Calculated properties

[r2SCAN+DMFT on the frontier bands at 600 K, paramagnetic] Ruddlesden–Popper Sr3V2O7: long-lived local moment from DMFT on the frontier bands = 1 Bohr magnetons